r2SCAN molecular dynamics run on initially bare Mo(110), then modified (added H: 7.2 per nm²), recoil ejection of Mo from the surface, kick along the outward normal to the Mo atom, which has 10 Mo-Mo and 2 Mo-H bonds to the surface and lies 1.11 Å below the highest atom, 0.84 nm² cell at 0 K, one trajectory after a recoil of 8.211 eV finished: surface-normal KE of Mo (t = 139.39 fs) = 0.87 eV, surface-normal KE of Mo (t = 178.99 fs) = 0.58 eV